formula & case & method & remark & result \\
\hline
O vacancy in a stack of amorphous SiO2 sandwiched between W(110) electrodes, with an excess of 1.8 O per nm² & within the amorphous SiO2 layer, d = 7.5 Å from the electrode's outermost plane, interface 1, 2 Si neighbours, 8.8×10¹³ cm^-2 & DFT (r2SCAN) & one site in one model & q at E_F of the electrode 0.00 e; Bader charge transfer from defect to electrode, in electrons gained by the electrode 0.15; nearest Si-Si distance spanning the vacancy 2.42 Å \\
amorphous oxide of In and Ga in the atomic ratio 1:5 & O atom (bonded to 3 Ga; 3.48 Å from the defect) at an O vacancy holding one H (charge +1; as H on metal; the missing O was bonded to 3 Ga; nearest metals Ga at 1.8 Å, Ga at 2.2 Å, Ga at 2.3 Å, Ga at 2.8 Å and Ga at 3.4 Å) & DFT (r2SCAN) & such values missed their lab check; a learned potential made the glass & ¹⁷O quadrupole coupling constant (C_Q) 5.08 MHz; electric field gradient asymmetry parameter 0.80 \\